DFT results

| compound | case | functional | remark | initial-state O 1s binding-energy shift (relative to its element's mean in the defect-free film) [eV] | initial-state O 1s binding-energy shift (relative to the same atom without the defect) [eV] |
|---|---|---|---|---|---|
| glassy InGaZnO₄ | O atom (bonded to 1 In, 1 Ga and 1 Zn; to 1 In, 1 Ga and 2 Zn without the defect; 2.51 Å from the defect) at an O vacancy (charge 0; the missing O was bonded to 3 In and 1 Ga; nearest metals In at 1.5 Å, In at 2.1 Å, Ga at 2.5 Å, In at 2.8 Å and Ga at 3.5 Å) | DFT-r2SCAN | not checked against measurements; a learned potential made the glass; with the core hole its sign may differ | 0.02 | 0.23 |